(111) face of bare nickel, ordered monolayer of the thiol C12H23F3S (R-SH → RS* + ½ H2, R = 12,12,12-trifluorododecyl), packing density 3.85 molecules/nm², 1 per supercell by rev-vdW-DF2 (remark: this kind of calculation missed its lab check; such changes were mostly too negative) → Φ_coated − Φ_uncoated -0.01 eV
bare SnO2(110) in the rutile structure, ordered monolayer of the thiol C11H24S (R-SH → RS* + H*, R = undecyl, H* on a surface anion), packing density 3.11 molecules/nm², 2 per supercell by optB88-vdW on rev-vdW-DF2 geometries (remark: this kind of calculation missed its lab check; sensitive to the slab's thickness; such changes were mostly too negative) → coating-induced work function change Δφ from the vacuum level shift under flat-band conditions -1.38 eV
(111) face of bare aluminum, ordered monolayer of the amine C8H19N (R-NH2 → RNH2*, R = octyl), packing density 3.63 molecules/nm², 1 per supercell by r2SCAN+rVV10 on rev-vdW-DF2 geometries (remark: this kind of calculation missed its lab check; such changes were mostly too negative; a thicker slab binds a little more weakly) → Φ_coated − Φ_uncoated -2.53 eV
bare GeO2(110) in the rutile structure, ordered monolayer of the thiol C10H5F17S (R-SH → RS* + H*, R = 1H,1H,2H,2H-perfluorodecyl, H* on a surface anion), packing density 3.74 molecules/nm², 2 per supercell by optB88-vdW on rev-vdW-DF2 geometries (remark: this kind of calculation missed its lab check; sensitive to the slab's thickness; such changes were mostly too negative) → coating-induced work function change Δφ from the vacuum level shift under flat-band conditions -0.47 eV
hydroxylated α-Al2O3(0001), with 15.3 bridging OH per nm², ordered monolayer of the aminosilane C16H34F3NSi (O-H* + R-SiMe2(NMe2) → O-SiMe2R* + HNMe2, R = 12,12,12-trifluorododecyl), 3.41 molecules per nm², 2 per cell by optB88-vdW on rev-vdW-DF2 geometries (remark: this kind of calculation missed its lab check; such changes were mostly too negative) → coating-induced work function change Δφ from the vacuum level shift under flat-band conditions 2.16 eV
bare tetragonal SrTiO3(001), SrO-ended, ordered monolayer of the alcohol C10H5F17O (R-OH → RO* + H*, R = 1H,1H,2H,2H-perfluorodecyl, H* on a surface anion), packing density 3.3 molecules/nm², 1 per supercell by optB88-vdW on rev-vdW-DF2 geometries (remark: this kind of calculation missed its lab check; such changes were mostly too negative) → coating-induced work function change Δφ from the vacuum level shift under flat-band conditions 2.35 eV
(111) face of bare gold, ordered monolayer of the amine C8H19N (R-NH2 → RNH2*, R = octyl), packing density 3.92 molecules/nm², 2 per supercell by rev-vdW-DF2 (remark: this kind of calculation missed its lab check; such changes were mostly too negative; without the herringbone reconstruction; not every molecule is bonded to the surface) → Φ_coated − Φ_uncoated -1.72 eV
TiO2 (anatase, (101) surface, no adsorbates), ordered monolayer of the thiol C7H8S (R-SH → RS* + H*, R = benzyl, H* on a surface anion), packing density 3.45 molecules/nm², 2 per supercell by r2SCAN+rVV10 on rev-vdW-DF2 geometries (remark: this kind of calculation missed its lab check; such changes were mostly too negative; protons moved, so the layer isn't quite the equation's product) → coating-induced work function change Δφ from the vacuum level shift under flat-band conditions -1.52 eV
adsorbate-free GaN(10-10), ordered monolayer of the amine C10H6F17N (R-NH2 → RNH2*, R = 1H,1H,2H,2H-perfluorodecyl), packing density 2.43 molecules/nm², 2 per supercell by r2SCAN+rVV10 on rev-vdW-DF2 geometries (remark: this kind of calculation missed its lab check; such changes were mostly too negative; protons moved, so the layer isn't quite the equation's product) → coating-induced work function change Δφ from the vacuum level shift under flat-band conditions 0.16 eV
(110) face of bare tungsten, ordered monolayer of the carboxylic acid C7HF5O2 (R-COOH → RCOO* + ½ H2, R = pentafluorophenyl), packing density 4.04 molecules/nm², 2 per supercell by BEEF-vdW on rev-vdW-DF2 geometries (remark: this kind of calculation missed its lab check; such changes were mostly too negative) → Φ_coated − Φ_uncoated 0.08 eV
(111) face of bare iridium, ordered monolayer of the thiol C7H8S (R-SH → RS* + ½ H2, R = benzyl), packing density 3.93 molecules/nm², 2 per supercell by rev-vdW-DF2 (remark: this kind of calculation missed its lab check; such changes were mostly too negative) → Φ_coated − Φ_uncoated -1.90 eV
(111) face of bare silver, ordered monolayer of the alkyne C6H10 (R-C≡CH → RCC* + ½ H2, R = butyl), packing density 3.97 molecules/nm², 2 per supercell by r2SCAN+rVV10 on rev-vdW-DF2 geometries (remark: this kind of calculation missed its lab check; such changes were mostly too negative) → Φ_coated − Φ_uncoated -1.47 eV